Computed values

- rhombohedral Y3AlO6 in R3: DFT (LDA) electron effective mass m* 0.55 m0
- tetragonal HZO in P-4m2, pressure: 2 GPa: DFT-PBE electron effective mass m* 0.87 m0
- tetragonal PZT 50/50 in P4/mmm, pressure: 4.5 GPa: LAK (remark: doubtful) electron effective mass m* 0.83 m0
- trigonal Pb2CdCl6 in P3m1: DFT (LDA) electron effective mass m* 0.43 m0
- HgCdC2O6 in R-3: revPBE electron effective mass m* 0.60 m0
- monoclinic Mg7SeSTe5 in Cm: DFT (LDA) electron effective mass m* 0.19 m0
- AlIn3O6 in Cm: r2SCAN+D3(BJ) electron effective mass m* 0.23 m0
- Zn2Sn2GeO8 in C2/m: DFT-PBEsol electron effective mass m* 0.21 m0
- orthorhombic bismuth selenobromide in Pnma: r2SCAN+D4 electron effective mass m* 0.33 m0
- NaAuBr2 in R-3m: DFT-PBEsol electron effective mass m* 0.24 m0
- monoclinic Tl3AsSe2S in Cm: DFT-r2SCAN electron effective mass m* 0.37 m0
- chalcopyrite magnesium silicon nitride, uniaxial strain ε = -1% along [001]: DFT-PBEsol electron effective mass m* 0.42 m0